Computed values

PoO$_2$ (#225) by r2SCAN shifted to the HSE06 gap + SOC -> α at 589 nm (direct transitions only) 0.00 per μm, η$_{max}$ of an ideal 0.5 μm thick solar cell (direct transitions only) 0.2 %
In$_8$As$_7$P (#216) by r2SCAN+rVV10 shifted to the HSE06 gap -> α at 589 nm (direct transitions only) 9.9 per μm, η$_{max}$ of an ideal 0.5 μm thick solar cell (direct transitions only) 15.3 %
Cu$_5$Pa (#216) by r2SCAN shifted to the HSE06 gap -> α at 589 nm (direct transitions only) 61 per μm, η$_{max}$ of an ideal 0.5 μm thick solar cell (direct transitions only) 5.9 %
spinel In$_5$AgS$_8$ by r2SCAN shifted to the HSE06 gap -> α at 589 nm (direct transitions only) 0.82 per μm, η$_{max}$ of an ideal 0.5 μm thick solar cell (direct transitions only) 16.4 %
CuLi$_2$Sb (#216) by r2SCAN shifted to the HSE06 gap -> α at 589 nm (direct transitions only) 15 per μm, η$_{max}$ of an ideal 0.5 μm thick solar cell (direct transitions only) 10.0 %